DFT results

r2SCAN meta-GGA run on MoSe2: monolayer MoSe2 with 1 F, 2 Mo, 1 O and 2 H added, structure 4ea026 finished: energy from the start = -1.26 eV
GLLB-SC run on F5TeTl (space group Pnma, orthorhombic) finished: calculated band gap in GLLB-SC = 7.24 eV
DFT (PBE) run on Be2Ni3Pt2 (space group I4/mmm, tetragonal), (001) facet, NSP calculation finished: surface energy = 1.58 J/m²
Our DFT code (PBE-D3) run on framework Zr in STF-type SiO₂ (0 Ge) finished: binding of H2O = 86.4 kJ/mol, binding of CH3CN = 112 kJ/mol, density = 1.76 g/cm³, largest sphere that passes = 4.7 Å
r2SCAN meta-GGA run on Ba2NaO5V (space group Pnma, orthorhombic) finished: volume = 16.4 Å³ per atom
r2SCAN meta-GGA run on ScIrIn (space group Pnma) finished: volume = 19.4 Å³ per atom
r2SCAN+U run on AlCoO3 (space group R-3, rhombohedral) finished: formation energy = -2.26 eV per atom
r2SCAN meta-GGA run on K2Cu9S6 (space group Pm) finished: density = 4.85 g/cm³, cohesive energy = 3.65 eV/atom, states at Fermi level = 0.374 per eV per atom
PET-MAD, on a structure that it relaxed and DFT didn't run on NiAs-type PtSn (space group P63/mmc), (10-10) surface finished: adsorption energy of O by a learned potential, which relaxed the structure = 1.66 eV, adsorption energy of CO by a learned potential, which relaxed the structure = -0.70 eV, adsorption energy of O less that of CO by a learned potential, which relaxed the structure = 2.36 eV
r2SCAN+D4 run on ScSiTe (space group P4/nmm, tetragonal) finished: formation energy = -0.81 eV per atom
VASP (LDA) run on Mg knocked out of GaN at −1.1% strain finished: least electron energy that displaces = 157 keV, energy of the Frenkel pair = 8.22 eV, barrier against return = 1.36 eV, pair's relaxation volume = 10.1 Å³
Our DFT code (PBEsol) run on Si: the Si(001) surface with 1 Br, 1 Cl, 1 Si and 1 H added, structure 4c6431 finished: energy from the start = 0.59 eV
VASP (PBEsol with hybrid band edges) run on WS2 with 30% MoS2, doped with 10^20.7 cm⁻³ Nb, grown at 900 °C with anion share 0.7 and 10^−4 bar of hydrogen, annealed at 550 °C (remark: hydrogen from H2 or its compound with the anion, whichever gives it the lower chemical potential) finished: log10 of the holes per cm³ = 20.70, log10 of the solubility per cm³ = 20.41, supersaturation = 0.290 eV
r2SCAN meta-GGA run on Cl6Mg2Zn (space group I-42d, tetragonal) finished: formation energy = -1.83 eV per atom
r2SCAN meta-GGA run on half-Heusler YNiBi (space group F-43m) finished: energy of the cheapest swap of two unlike atoms = 6.02 eV
r2SCAN+rVV10 run on InO4Sb (space group P2/c, monoclinic), (10-1) facet finished: surface energy = 1.58 J/m²
HSE06 hybrid DFT run on Br6In2Th (space group C2/c, monoclinic) finished: calculated band gap = 3.51 eV
r2SCAN meta-GGA run on Pb5Sn2Te8 (space group P-3m1, trigonal) finished: formation energy = -0.38 eV per atom
r2SCAN meta-GGA run on Lu2Pt3Zr3 (space group Cmcm, orthorhombic) finished: magnetic moment = 0.00 μB per atom
Our DFT code (r2SCAN) run on Na-doped SnSe (10^19.5 cm⁻³) grown at 590 °C with an anion share of 1 (remark: in holes, at the solubility limit) finished: log10 of the doping limit per cm³ = 20.53
DFT (PBEsol) run on HgZr3 (space group Pm-3m, cubic) finished: density = 9.39 g/cm³, states at Fermi level = 0.77 per eV per atom
r2SCAN meta-GGA run on Ca2ISb (space group R-3m, rhombohedral) finished: calculated least direct gap = 1.94 eV
HSE06 hybrid DFT run on BaI4Li2 (space group I422, tetragonal) finished: calculated least direct gap = 4.60 eV
HSE06 hybrid DFT run on LiPaO3 (space group Pm-3m) finished: calculated least direct gap = 4.44 eV
DFT (PBE) run on La2Tl (space group I4/mmm, tetragonal), (001) facet finished: surface energy = 0.82 J/m²
r2SCAN+rVV10 run on AsSeZr (space group P4/nmm, tetragonal) finished: density = 6.90 g/cm³, cohesive energy = 5.14 eV/atom, states at Fermi level = 0.349 per eV per atom
r2SCAN meta-GGA run on PPtTb (space group P-6m2, hexagonal), (10-11) facet finished: surface energy = 1.22 J/m²
DD-RSH-CAM with spin-orbit coupling run on Cl3KSn (space group Cmc2_1, orthorhombic) finished: calculated band gap = 4.80 eV
r2SCAN+rVV10 run on Na2PdP2 (space group Cmcm) finished: magnetic moment = 0.00 μB per atom
r2SCAN meta-GGA run on Ba2ScInO5 (space group P4/nmm) finished: formation energy = -2.85 eV per atom
r2SCAN meta-GGA run on IrLaSi3 (space group I4mm, tetragonal), (112) facet finished: surface energy = 1.38 J/m²
RPBE run on Ir2Sc (space group P6_3/mmc, hexagonal), (10-12) facet finished: adsorption energy of C by RPBE = 1.56 eV